Simulation summary

Formula; System; Functional; Remark; Energy of the triplet relative to the singlet [kJ/mol]
gaseous [V(NHMe)4]2; -; r2SCAN-D4//PBE0-D3(BJ); a ground state's spin is unsure; 0.8
gaseous Cu(NH2)2Cl; -; ωB97M-V//ωB97X-D3(BJ); spin-contaminated; 12.4
gaseous P(NMe2); -; r2SCAN-D4//PBE0-D3(BJ); -; 2.3
gaseous Ni(dmae)2; dmae: 2-dimethylaminoethoxo; r2SCAN-D4//PBE0-D3(BJ); a ground state's spin is unsure; 20.8
gaseous Co(C2H5)I(CO)2(NO); -; PBE0-D3(BJ)//ωB97X-D3(BJ); spin-contaminated; 39.2
gaseous Ni(dmamp)2; dmamp: 1-dimethylamino-2-methyl-2-propoxo; PBE0-D3(BJ); a ground state's spin is unsure; 8.6
gaseous Mo(N(SiH3)2)(N(CH3)2)3; -; r2SCAN-D4//ωB97X-D3(BJ); -; 23.8
gaseous Mo(CH2SiH2CH2SiH2N(CH3)2)(N(CH3)2)3; -; ωB97M-V//ωB97X-D3(BJ); -; 12.0
gaseous IrO(C2H4)Cp; -; ωB97M-V//ωB97X-D3(BJ); -; 11.6
gaseous Ta(NMe2)3; -; ωB97M(2)//PBE0-D3(BJ); -; 35.6
gaseous HfH2; -; PBE0-D3(BJ); -; 13.6
gaseous YBr; -; r2SCAN-D4//PBE0-D3(BJ); -; 22.4
gaseous PtO(CH3)2(cod); cod: 1,5-cyclooctadiene; PBE0-D3(BJ)//ωB97X-D3(BJ); a species has a lower, rearranged form; 34.0
gaseous Os(CO)3; -; r2SCAN-D4//PBE0-D3(BJ); -; 36.2
gaseous Mo(OSiH2OSiH2OH)(N(CH3)2)3; -; r2SCAN-D4//ωB97X-D3(BJ); -; 17.2
gaseous RuO2(NH2O)(OH); -; r2SCAN-D4//ωB97X-D3(BJ); -; 31.1